Al3Sc (L12) at Sc richness 0.2 | PBE (five facets) | contribution of {100} facets to the total surface area 18.5 % | percentage of dominant facets 34.9 % | average work function 4.20 eV | mean surface stress 1.57 N/m